Computed values

Q: What does PET-OMAD-S (machine-learned potential) give for the (010) surface of La2PdGe2 (C2/m) (8.8 Å film)?
A: The surface energy is 1.11 J/m^2.

Q: What does r2SCAN meta-GGA give for a neutral tantalum vacancy defect (next to 5 Al, 7 Cu, 3 Ta and 1 W) in Ta-W-Cu-Al compound Ta<sub>3</sub>WCu<sub>4</sub>Al<sub>4</sub> (#8) (36 atoms per supercell)?
A: The mean density of states in a window of roughly ±0.4 eV centred on E<sub>F</sub> is 0.434 states/eV per atom.

Task: estimate the MS-B86bl result for a neutral tellurium-on-sulfur antisite (site 5 of 7) in Mo<sub>4</sub>S<sub>7</sub>Te (#8) (24 atoms per supercell).
Answer: calculated largest energy gap near the Fermi level 0.837 eV and calculated energy of the lowest unoccupied state relative to the highest occupied state 0.837 eV

Task: estimate the r2SCAN meta-GGA result for the Ta-Rh compound Ta<sub>7</sub>Rh<sub>6</sub> (#166).
Answer: unit-cell edge length a 5.206 Å, lattice parameter c 26.65 Å, ρ<sub>calc</sub> 15.01 g cm⁻³, average nearest-neighbor distance 2.635 Å and shortest interatomic distance 2.564 Å

Task: estimate the r2SCAN meta-GGA result for Ti<sub>2</sub>TaNbC<sub>3</sub> (titanium tantalum niobium carbide) (#160).
Answer: unit-cell edge length a 3.119 Å and lattice parameter c 29.74 Å

Q: What does GGA-PBEsol give for magnesium at the chromium position in CrAsO<sub>4</sub> (#62) (1/8 substitution)?
A: The calculated largest energy gap near the Fermi level is 0.880 eV and the calculated energy of the lowest unoccupied state relative to the highest occupied state is 0.000 eV.

Task: estimate the GGA-PBEsol result for a neutral Mg-on-Y antisite in Mg3Y3Au2Cu (P31m) (27-atom cell, from the pure elements).
Answer: formation energy E<sub>f</sub> 0.73 eV

Task: estimate the r2SCAN meta-GGA result for a neutral Pt vacancy (next to 6 Mg, 2 Mn and 4 Pt) in Mg5MnPt6 (Immm) (24-atom cell, from the pure elements).
Answer: formation energy E<sub>f</sub> 2.13 eV